Simulation summary

compound, case, theory, remark, result
amorphous HfO2 with 6.7 OH per nm², "reaction [C6H5N]H* + Y(MeCp)3 → [C6H5N]Y(MeCp)2* + MeCpH (Y(MeCp)3 = tris(methylcyclopentadienyl)yttrium) at a full inhibitor layer of aniline (bound by aniline + OH* → C6H6N* + H2O; 4.2 per nm²), less one molecule per cell,, 1.19 nm² cell, gas at 10 Pa", transition-state theory on ωB97M-V//r2SCAN+rVV10, not checked against measurements; an unconfirmed saddle; one patch of a glass that a learned potential made; with estimated vibrations, Arrhenius activation energy referenced to the adsorbed state at 250 °C 2.32 eV; decadic logarithm of the rate coefficient in s⁻¹ for reaction out of the adsorbed state at 250 °C -11.2; log10 of the rate constant of the reverse reaction in s⁻¹ at 250 °C 2.1; log10 of the reactive sticking coefficient at 250 °C -19.3
(101) face of α-cristobalite (SiO2) bearing 4.9 OCH3 groups per square nanometer, "reaction OMe* + MoOCl4 → MoOCl4(OMe)* (bound by one of its O in the place of that OMe), 1.63 nm² surface unit cell, gas-phase pressure of 10 Pa", transition-state theory on rev-vdW-DF2//r2SCAN+rVV10, this method missed its lab check on sticking probabilities; an unconfirmed saddle; with estimated vibrations, "Arrhenius activation energy referenced to the adsorbed state at 250 °C 1.19 eV; decadic logarithm of the rate coefficient in s⁻¹ for reaction out of the adsorbed state at 250 °C 0.4; log10 of the rate constant of the reverse reaction in s⁻¹ at 250 °C 2.2; log10 of the forward turnover frequency in s⁻¹ at 250 °C, neglecting the reverse reaction -9.0"
bare Ru(0001) surface, "reaction Ru(EtCp)2 → C14H17Ru* + H* (by C-H scission; Ru(EtCp)2 = bis(ethylcyclopentadienyl)ruthenium) at a full inhibitor layer of butyl(dimethylamino)dimethylsilane (bound by SiMe2(nBu)(NMe2) → SiC8H20N* + ½ H2; 1.9 per nm²), less one molecule per cell,, 1.57 nm² surface unit cell, gas-phase pressure of 10 Pa", transition-state theory on optB88-vdW//r2SCAN+rVV10, "not checked against measurements; an unconfirmed saddle; the inhibitors move aside, over an unknown barrier; with estimated vibrations", Arrhenius activation energy referenced to the adsorbed state at 250 °C 0.95 eV; decadic logarithm of the rate coefficient in s⁻¹ for reaction out of the adsorbed state at 250 °C 3.9; log10 of the rate constant of the reverse reaction in s⁻¹ at 250 °C -10.2; log10 of the reactive sticking coefficient at 250 °C -2.0
bare W(110) surface, "reaction WF6 → WF5* + F* at a full inhibitor layer of butanethiol (bound by BuSH → C4H9S* + ½ H2; 6.1 per nm²), less one molecule per cell,, 1.48 nm² surface unit cell, gas-phase pressure of 10 Pa", transition-state theory on r2SCAN+rVV10, "not checked against measurements; a lower path may exist; from a constrained structure, not a true saddle; the inhibitors move aside, over an unknown barrier; the reference layer relaxed to a lower form; the top may be a constrained point on the way into the layer; with estimated vibrations", "Arrhenius activation energy referenced to the adsorbed state at 400 °C 1.11 eV; log10 of the first-order pre-exponential factor for reaction of the adsorbed species in s⁻¹ at 400 °C 14.4; decadic logarithm of the rate coefficient in s⁻¹ for reaction out of the adsorbed state at 400 °C 6.1; log10 of the rate constant of the reverse reaction in s⁻¹ at 400 °C 1.2; log10 of the forward turnover frequency in s⁻¹ at 400 °C, neglecting the reverse reaction 4.1"
2×1-reconstructed Si(100) with both atoms of each dimer terminated by one Cl apiece, "reaction MoCl5 → MoCl4(Cl)* + Cl* (in which the surface's Si-Cl bond parts, with what it took from the surface in brackets), 1.18 nm² surface unit cell, gas-phase pressure of 10 Pa", transition-state theory on rev-vdW-DF2//r2SCAN+rVV10, this method missed its lab check on sticking probabilities, "Arrhenius activation energy referenced to the adsorbed state at 250 °C 0.72 eV; decadic logarithm of the rate coefficient in s⁻¹ for reaction out of the adsorbed state at 250 °C 4.1; log10 of the rate constant of the reverse reaction in s⁻¹ at 250 °C 4.7; log10 of the forward turnover frequency in s⁻¹ at 250 °C, neglecting the reverse reaction -5.9"
uncovered cubic TaN(100) in a distorted form, "reaction Ta(NMe2)5 → Ta(NMe2)4* + NMe2* (Ta(NMe2)5 = pentakis(dimethylamido)tantalum) at a full inhibitor layer of bis(dimethylamino)dimethylsilane (bound by SiMe2(NMe2)2 → SiC4H12N* + C2H6N*; 1.3 per nm²), 1.54 nm² surface unit cell, gas-phase pressure of 10 Pa", transition-state theory on optB88-vdW//r2SCAN+rVV10, "not checked against measurements; from a constrained structure, not a true saddle; its electronic state is in doubt; the ideal slab's distortion is peculiar to this cell; with estimated vibrations", "Arrhenius activation energy referenced to the adsorbed state at 250 °C 1.54 eV; decadic logarithm of the rate coefficient in s⁻¹ for reaction out of the adsorbed state at 250 °C -4.6; log10 of the forward turnover frequency in s⁻¹ at 250 °C, neglecting the reverse reaction -10.7"
a-Al2O3 with an OH site density of 7.2 sites/nm², "reaction O-H* + MoO2Cl2 → O-MoO2Cl* + HCl at a full inhibitor layer of butylsilane (bound by SiH3(nBu) + H* → SiC4H11* + H2; 2.7 per nm²), 1.11 nm² surface unit cell, gas-phase pressure of 10 Pa", transition-state theory on ωB97M-V//r2SCAN+rVV10, not checked against measurements; one patch of a glass that a learned potential made; the slab has a lower form; with estimated vibrations, "Arrhenius activation energy referenced to the adsorbed state at 400 °C 0.46 eV; decadic logarithm of the rate coefficient in s⁻¹ for reaction out of the adsorbed state at 400 °C 9.8; log10 of the rate constant of the reverse reaction in s⁻¹ at 400 °C 9.7; Ea for desorption of the gaseous product (Arrhenius, 400 °C) 0.44 eV; common logarithm of k_des in s⁻¹ for the volatile product at 400 °C 12.7; log10 of the reactive sticking coefficient at 400 °C -2.2"
bare Mo(110) surface, "reaction [C6H5N]H* + Ta(NtBu)(NMe2)3 → [C6H5N]Ta(NtBu)(NMe2)2* + HNMe2 (Ta(NtBu)(NMe2)3 = (tert-butylimido)tris(dimethylamido)tantalum) at a full inhibitor layer of aniline (bound by aniline → C6H6N* + ½ H2; 2.6 per nm²), 1.54 nm² surface unit cell, gas-phase pressure of 10 Pa", transition-state theory on r2SCAN+rVV10, not checked against measurements; with estimated vibrations, Arrhenius activation energy referenced to the adsorbed state at 250 °C 1.29 eV; log10 of the first-order pre-exponential factor for reaction of the adsorbed species in s⁻¹ at 250 °C 9.7; decadic logarithm of the rate coefficient in s⁻¹ for reaction out of the adsorbed state at 250 °C -2.7; log10 of the rate constant of the reverse reaction in s⁻¹ at 250 °C 4.7; log10 of the reactive sticking coefficient at 250 °C -14.5
amorphous Si3N4 with 4.3 NH2 and 4.3 NH per nm², "reaction N-H* + Y(MeCp)3 → N-Y(MeCp)2* + MeCpH (Y(MeCp)3 = tris(methylcyclopentadienyl)yttrium), 1.16 nm² cell, gas at 10 Pa", transition-state theory on optB88-vdW//r2SCAN+rVV10, r2SCAN+rVV10 missed its lab check on sticking probabilities; its edge-sharing tetrahedra may be unusually reactive; one patch of a glass that a learned potential made; the reference surface relaxed to a lower form; the slab has a lower form, Arrhenius activation energy referenced to the adsorbed state at 250 °C 1.03 eV; decadic logarithm of the rate coefficient in s⁻¹ for reaction out of the adsorbed state at 250 °C 3.1; log10 of the rate constant of the reverse reaction in s⁻¹ at 250 °C 7.3; log10 of the reactive sticking coefficient at 250 °C -0.8
bare TiN(100) surface, "reaction Mo(CO)6 → Mo(CO)5* + CO* at a full inhibitor layer of 1-octanethiol (bound by OctSH → C8H17S* + ½ H2; 5.6 per nm²), 1.78 nm² surface unit cell, gas-phase pressure of 10 Pa", transition-state theory on r2SCAN+rVV10, "not checked against measurements; from a constrained structure, not a true saddle; other bonds change too; with estimated vibrations", Arrhenius activation energy referenced to the adsorbed state at 250 °C 8.56 eV; log10 of the first-order pre-exponential factor for reaction of the adsorbed species in s⁻¹ at 250 °C 10.6; decadic logarithm of the rate coefficient in s⁻¹ for reaction out of the adsorbed state at 250 °C -71.8; log10 of the reactive sticking coefficient at 250 °C -86.3
bare Co(0001) surface, "reaction Ru(EtCp)2 → Ru(EtCp)* + EtCp* (Ru(EtCp)2 = bis(ethylcyclopentadienyl)ruthenium) at a full inhibitor layer of butylphosphonic acid (bound by BuPO3H2 → PC4H10O3* + ½ H2; 5.4 per nm²), 1.47 nm² surface unit cell, gas-phase pressure of 10 Pa", transition-state theory on rev-vdW-DF2//r2SCAN+rVV10, "not checked against measurements; a surface atom is drawn up, over an unknown barrier; from a constrained structure, not a true saddle; the top may be a constrained point on the way into the layer; with estimated vibrations", Arrhenius activation energy referenced to the adsorbed state at 250 °C 4.92 eV; decadic logarithm of the rate coefficient in s⁻¹ for reaction out of the adsorbed state at 250 °C -34.3; log10 of the reactive sticking coefficient at 250 °C -49.4
"hydroxylated monoclinic ZrO2(-111), with 4.5 bridging OH per nm², carrying the product of O-H* + Ru(cymene)(chd) → O-Ru(cymene)(chd·H)*", "reaction Ru(cymene)(chd·H)* + H2 → RuH(cymene)* + chd·H2, 1.33 nm² cell, gas at 10 Pa", transition-state theory on HSE06-D3(BJ)//r2SCAN+rVV10, not checked against measurements; a lower path may exist, Arrhenius activation energy referenced to the adsorbed state at 250 °C 0.81 eV; decadic logarithm of the rate coefficient in s⁻¹ for reaction out of the adsorbed state at 250 °C 4.8; log10 of the rate constant of the reverse reaction in s⁻¹ at 250 °C 10.2; log10 of the reactive sticking coefficient at 250 °C -10.7